Calculations on AuAgPd2Ca4 (R-3m) with DFT (r2SCAN) yield a perceptual lightness L* of 86, a colour parameter a* of 0.00, a CIE 1976 b* coordinate of 18 and a C* (CIELAB color) of 18.
With r²SCAN+rVV10, we obtain for europium(III) oxyiodide (P4/nmm) a perceptual lightness L* of 41, a colour parameter a* of -3, a CIE 1976 b* coordinate of -2 and a C* (CIELAB color) of 4.
With DFT (r2SCAN), we obtain for In2Sr3Si2 (Immm) a perceptual lightness L* of 71, a colour parameter a* of -3, a CIE 1976 b* coordinate of -3 and a C* (CIELAB color) of 4.
With DFT (r2SCAN), we obtain for Mg5GaSn (P4/mmm) a perceptual lightness L* of 87, a colour parameter a* of 1, a CIE 1976 b* coordinate of -5 and a C* (CIELAB color) of 5.
Calculations on InIrHo (P-62m) with DFT (r2SCAN) yield a perceptual lightness L* of 74, a colour parameter a* of 5, a CIE 1976 b* coordinate of -3 and a C* (CIELAB color) of 6.
With DFT (r2SCAN), we obtain for Y2Li2Ge3 (Cmcm) a perceptual lightness L* of 75, a colour parameter a* of -1, a CIE 1976 b* coordinate of 1 and a C* (CIELAB color) of 1.
With DFT (r2SCAN), we obtain for U3BiN4 (P4/mmm) a perceptual lightness L* of 71, a colour parameter a* of 0.00, a CIE 1976 b* coordinate of 1 and a C* (CIELAB color) of 1.
Calculations on AlCu6Y12 (Im-3) with DFT (r2SCAN) yield a perceptual lightness L* of 78, a colour parameter a* of 0.00, a CIE 1976 b* coordinate of 2 and a C* (CIELAB color) of 2.
Calculations on PtCo2 (I4/mmm) with DFT (r2SCAN) yield a perceptual lightness L* of 86, a colour parameter a* of -1, a CIE 1976 b* coordinate of 1 and a C* (CIELAB color) of 1.
Calculations on WNb4Ta2 (P-1) with DFT (r2SCAN) yield a perceptual lightness L* of 78, a colour parameter a* of 1, a CIE 1976 b* coordinate of 0.00 and a C* (CIELAB color) of 1.
Calculations on Th3Ni5 (P-62m) with DFT (r2SCAN) yield a perceptual lightness L* of 79, a colour parameter a* of -1, a CIE 1976 b* coordinate of 0.00 and a C* (CIELAB color) of 2.
Calculations on CoTi2B2 (Cmmm) with DFT (r2SCAN) yield a perceptual lightness L* of 76, a colour parameter a* of -1, a CIE 1976 b* coordinate of -4 and a C* (CIELAB color) of 4.
Calculations on NbV4In (F-43m) with DFT (r2SCAN) yield a perceptual lightness L* of 81, a colour parameter a* of 0.00, a CIE 1976 b* coordinate of 4 and a C* (CIELAB color) of 4.
With DFT (r2SCAN), we obtain for Ga3Ru2La3 (C2/m) a perceptual lightness L* of 79, a colour parameter a* of 0.00, a CIE 1976 b* coordinate of 3 and a C* (CIELAB color) of 3.
With DFT (r2SCAN), we obtain for Tl3Ra (P63/mmc) a perceptual lightness L* of 84, a colour parameter a* of -1, a CIE 1976 b* coordinate of 2 and a C* (CIELAB color) of 2.
Calculations on AuYSrSi3 (Fmmm) with DFT (r2SCAN) yield a perceptual lightness L* of 73, a colour parameter a* of -3, a CIE 1976 b* coordinate of -2 and a C* (CIELAB color) of 3.
Calculations on Al3AuBa2 (Fmmm) with DFT (r2SCAN) yield a perceptual lightness L* of 72, a colour parameter a* of 12, a CIE 1976 b* coordinate of 9 and a C* (CIELAB color) of 15.
Calculations on Ga3PtY4 (Pmm2) with DFT (r2SCAN) yield a perceptual lightness L* of 75, a colour parameter a* of 0.00, a CIE 1976 b* coordinate of 12 and a C* (CIELAB color) of 12.
With DFT (r2SCAN), we obtain for Sr5Si4 (C2/m) a perceptual lightness L* of 71, a colour parameter a* of -3, a CIE 1976 b* coordinate of -1 and a C* (CIELAB color) of 3.
With DFT (r2SCAN), we obtain for Y5SeS5 (C2/m) a perceptual lightness L* of 45, a colour parameter a* of 42, a CIE 1976 b* coordinate of 25 and a C* (CIELAB color) of 49.
With DFT (r2SCAN), we obtain for InCu2Mg2 (C2/m) a perceptual lightness L* of 83, a colour parameter a* of -1, a CIE 1976 b* coordinate of -7 and a C* (CIELAB color) of 7.
With DFT (r2SCAN), we obtain for Ce3Ni2B2N3 (I4/mmm) a perceptual lightness L* of 69, a colour parameter a* of -1, a CIE 1976 b* coordinate of 2 and a C* (CIELAB color) of 3.
With DFT (r2SCAN), we obtain for CaAu6Zn (P4/mmm) a perceptual lightness L* of 84, a colour parameter a* of 1, a CIE 1976 b* coordinate of 12 and a C* (CIELAB color) of 12.
With DFT (r2SCAN), we obtain for V13Mo3 (Amm2) a perceptual lightness L* of 80, a colour parameter a* of -1, a CIE 1976 b* coordinate of 4 and a C* (CIELAB color) of 4.
Calculations on GaMg (C2/m) with DFT (r2SCAN) yield a perceptual lightness L* of 92, a colour parameter a* of 1, a CIE 1976 b* coordinate of 0.00 and a C* (CIELAB color) of 1.
Calculations on Zn2Au6Ge (C2/m) with DFT (r2SCAN) yield a perceptual lightness L* of 88, a colour parameter a* of 1, a CIE 1976 b* coordinate of 4 and a C* (CIELAB color) of 4.
Calculations on IrSrGe (P-6m2) with DFT (r2SCAN) yield a perceptual lightness L* of 77, a colour parameter a* of -1, a CIE 1976 b* coordinate of 1 and a C* (CIELAB color) of 1.
With DFT (r2SCAN), we obtain for Sn2CuLa8 (C2/m) a perceptual lightness L* of 80, a colour parameter a* of -1, a CIE 1976 b* coordinate of 3 and a C* (CIELAB color) of 3.
Calculations on GaY2Si3 (Imm2) with DFT (r2SCAN) yield a perceptual lightness L* of 79, a colour parameter a* of 0.00, a CIE 1976 b* coordinate of 4 and a C* (CIELAB color) of 4.
Calculations on La4SiSe2S (P2/m) with r²SCAN+rVV10 yield a perceptual lightness L* of 58, a colour parameter a* of 3, a CIE 1976 b* coordinate of 1 and a C* (CIELAB color) of 3.
Calculations on GeI3Br4 (Amm2) with r²SCAN+rVV10 yield a perceptual lightness L* of 50, a colour parameter a* of 15, a CIE 1976 b* coordinate of -9 and a C* (CIELAB color) of 17.
With DFT (r2SCAN), we obtain for RuYLa2 (Cmcm) a perceptual lightness L* of 79, a colour parameter a* of -1, a CIE 1976 b* coordinate of -2 and a C* (CIELAB color) of 2.